PBEsol predicts that Sc2Ag2Cu2MgIn (P-4m2, No. 115) has an incompressibility of 95 GPa.
EAM (force field) gives TiPt3Ag2 (Cmmm, No. 65) (remark: doubtful: it relaxed to a cell whose proportions differ from the given one's by over 8%) an incompressibility of 188 GPa.